Ga<sub>3</sub>Mn (space group P4<sub>2</sub>/mnm) | PBEsol+DMFT | largest local d moment surviving at long times in the paramagnet 0.820 Bohr magnetons | largest instantaneous d-electron local moment 2.051 Bohr magnetons | quasiparticle mass renormalization 1.858
(110) LaSb surface (space group P4/mmm), slab thickness = 11.7 Å | r2SCAN meta-GGA | surface energy σ 0.70 J/m2